DFT results

Sr2LiAgTe2F2 (P-4m2) by DFT (LDA) (remark: doubtful: it includes the strain energy of another functional's geometry) → SrLiTeF–SrAgTeF mixing energy (P4/nmm endmembers as reference) -11.37 meV atom⁻¹